Calculated properties

formula, system, method, remark, initial-state O 1s binding-energy shift (relative to its element's mean in the defect-free film) [eV], initial-state O 1s binding-energy shift (relative to the same atom without the defect) [eV]
amorphous InGaZnO4 cooled from the melt at 270 K/ps, "O atom (of a hydroxyl; neighbours Ga at 1.92 Å (which has 4 O), Zn at 2.17 Å (4 O), In at 2.19 Å (6 O); H at 0.989 Å; 0.99 Å from the defect) at interstitial H (charge +1; as a hydroxyl; nearest metals Ga at 2.4 Å, Zn at 2.6 Å, Ga at 2.6 Å, In at 2.7 Å and In at 2.7 Å)", r2SCAN, "not checked against measurements; a learned potential made the glass; without the cell's charged background, about 0.2 eV higher per unit of positive charge; with the core hole its sign may differ", 1.13, 1.54
non-crystalline In–Ga–Zn oxide with [In]:[Ga]:[Zn] = 1:3:2, "O atom (bonded to 2 In and 1 Ga; 3.79 Å from the defect) at interstitial H (charge -1; as a hydroxyl; nearest metals Ga at 2.4 Å, Ga at 2.4 Å, In at 2.6 Å, In at 2.6 Å and Ga at 3.0 Å)", r2SCAN, "not checked against measurements; a learned potential made the glass; it may ionize in a larger cell; metals trap two of the electrons, and in HSE06 such forms are almost never as stable as charge +1; without the cell's charged background, about 0.2 eV higher per unit of positive charge; with the core hole its sign may differ", -0.60, -0.62
amorphous In-Ga mixed oxide with a molar In-to-Ga ratio of 3:1, "O atom (bonded to 2 In and 2 Ga; 3.79 Å from the defect) at interstitial H (charge -1; as a hydroxyl; nearest metals Ga at 2.5 Å, Ga at 2.5 Å, In at 2.5 Å, In at 2.6 Å and In at 2.7 Å)", r2SCAN, "not checked against measurements; a learned potential made the glass; metals trap two of the electrons, and in HSE06 such forms are almost never as stable as charge +1; without the cell's charged background, about 0.2 eV higher per unit of positive charge; with the core hole its sign may differ", 0.83, 0.11
amorphous Ga-Zn mixed oxide with a molar Ga-to-Zn ratio of 5:1, "O atom (bonded to 3 Ga; 3.00 Å from the defect) at interstitial H (charge -1; as a hydroxyl; nearest metals Ga at 2.5 Å, Ga at 2.6 Å, Ga at 2.6 Å, Ga at 2.7 Å and Ga at 2.8 Å)", r2SCAN, "not checked against measurements; a learned potential made the glass; metals trap two of the electrons, and in HSE06 such forms are almost never as stable as charge +1; without the cell's charged background, about 0.2 eV higher per unit of positive charge; with the core hole its sign may differ", 0.92, 0.34
non-crystalline In–Ga–Zn oxide with [In]:[Ga]:[Zn] = 5:1:6, "O atom (bonded to 3 In and 1 Zn; 2.65 Å from the defect) at an O vacancy (charge 0; the missing O was bonded to 1 In and 3 Zn; nearest metals In at 1.5 Å, Zn at 1.5 Å, Zn at 2.4 Å, Zn at 2.9 Å and In at 3.5 Å)", r2SCAN, not checked against measurements; a learned potential made the glass; it may ionize in a larger cell; with the core hole its sign may differ, 0.19, 0.20
non-crystalline In–Ga–Zn oxide with [In]:[Ga]:[Zn] = 3:2:1, "O atom (bonded to 2 In and 2 Ga; 3.45 Å from the defect) at an O vacancy (charge +2; the missing O was bonded to 2 In and 1 Zn; nearest metals In at 2.3 Å, In at 2.6 Å, Zn at 2.8 Å, Ga at 2.9 Å and Ga at 3.4 Å)", r2SCAN, "not checked against measurements; a learned potential made the glass; without the cell's charged background, about 0.2 eV higher per unit of positive charge; with the core hole its sign may differ", 0.41, 0.06
non-crystalline In–Ga–Zn oxide with [In]:[Ga]:[Zn] = 1:1:4, "O atom (bonded to 2 In and 2 Zn; 3.69 Å from the defect) at interstitial H (charge -1; as a hydroxyl; nearest metals Zn at 2.2 Å, Zn at 2.3 Å, In at 2.5 Å, Zn at 2.7 Å and Zn at 2.9 Å)", r2SCAN, "not checked against measurements; a learned potential made the glass; metals trap two of the electrons, and in HSE06 such forms are almost never as stable as charge +1; includes a lasting rearrangement of the glass; without the cell's charged background, about 0.2 eV higher per unit of positive charge; with the core hole its sign may differ", -0.15, -0.26
In2O3 (amorphous), "O atom (bonded to 4 In; 3.19 Å from the defect) at an O vacancy (charge 0; the missing O was bonded to 3 In; nearest metals In at 1.5 Å, In at 1.8 Å, In at 3.0 Å, In at 3.6 Å and In at 3.7 Å)", r2SCAN, not checked against measurements; a learned potential made the glass; with the core hole its sign may differ, -0.15, 0.03
non-crystalline In–Ga–Zn oxide with [In]:[Ga]:[Zn] = 2:1:1, "O atom (bonded to 1 Ga and 2 Zn; 1.49 Å from the defect) at interstitial H (charge -1; as a hydroxyl; nearest metals Ga at 2.4 Å, Zn at 2.5 Å, In at 2.6 Å, Zn at 2.7 Å and Ga at 3.1 Å)", r2SCAN, "not checked against measurements; a learned potential made the glass; metals trap two of the electrons, and in HSE06 such forms are almost never as stable as charge +1; includes a lasting rearrangement of the glass; without the cell's charged background, about 0.2 eV higher per unit of positive charge; with the core hole its sign may differ", 0.13, 0.35
amorphous Ga-Zn mixed oxide with a molar Ga-to-Zn ratio of 1:2, "O atom (bonded to 4 Zn; 3.44 Å from the defect) at interstitial H (charge +1; as a hydroxyl; nearest metals Ga at 2.4 Å, Zn at 2.5 Å, Zn at 2.6 Å, Ga at 2.8 Å and Zn at 3.1 Å)", r2SCAN, "not checked against measurements; a learned potential made the glass; without the cell's charged background, about 0.2 eV higher per unit of positive charge; with the core hole its sign may differ", 0.11, 0.02
amorphous In-Zn mixed oxide with a molar In-to-Zn ratio of 1:3, "O atom (bonded to 1 In and 4 Zn; 2.99 Å from the defect) at an O vacancy (charge 0; the missing O was bonded to 1 In and 3 Zn; nearest metals Zn at 1.7 Å, Zn at 1.9 Å, In at 2.2 Å, Zn at 2.4 Å and Zn at 3.1 Å)", r2SCAN, not checked against measurements; a learned potential made the glass; it may ionize in a larger cell; with the core hole its sign may differ, 0.57, 0.24
non-crystalline In–Ga–Zn oxide with [In]:[Ga]:[Zn] = 3:1:1, "O atom (bonded to 3 In and 1 Zn; 2.94 Å from the defect) at interstitial H (charge -1; as H on metal; nearest metals Zn at 1.6 Å, Zn at 1.7 Å, In at 2.6 Å, In at 2.7 Å and In at 3.5 Å)", r2SCAN, "not checked against measurements; a learned potential made the glass; usually not the lowest form at this charge; includes a lasting rearrangement of the glass; without the cell's charged background, about 0.2 eV higher per unit of positive charge; with the core hole its sign may differ", -0.24, 0.01